Crystal; System; Theory; Remark; Result
hydroxylated α-Al2O3(0001), with 15.3 bridging OH per nm²; "reaction O-H* + O-SiH2I* → (O)2SiH2* + HI (later ligand exchange; following O-H* + SiH2I2 → O-SiH2I* + HI; the grafted Si is bonded to one O of the surface), 1.37 nm² cell"; r2SCAN+rVV10; the saddle covers only part of the step; "R(H-I) in the transition-state geometry, new bond 2.81 angstrom; R(Si-O) in the transition-state geometry, new bond 2.28 angstrom; TS bond length of the O–H bond that is cleaved 0.96 angstrom; TS bond length of the Si–I bond that is cleaved 2.56 angstrom; lower bound on the imaginary vibrational wavenumber of the transition state 88 cm^-1"
amorphous SiO2 surface bearing 4.1 OH groups per nm²; reaction O-H* + EtI → O-C2H5* + HI (EtI = iodoethane), supercell area of 1.45 nm²; r2SCAN+rVV10; "one patch of a glass that a learned potential made; the slab has a lower form"; "H–I separation at the saddle point for the bond that forms 2.37 angstrom; C–O separation at the saddle point for the bond that forms 2.37 angstrom; dTS(O–H) of the bond cleaved in the reaction 0.99 angstrom; dTS(C–I) of the bond cleaved in the reaction 3.26 angstrom; lower bound on the magnitude of the imaginary vibrational frequency at the transition state 308 cm^-1; ΔZPE‡ relative to the separated reactants -0.06 eV"